Calculated properties

- Sn6Sc5Y5 (Amm2, no. 38): r2SCAN total spin moment (SOC included) 1.37 μB per formula unit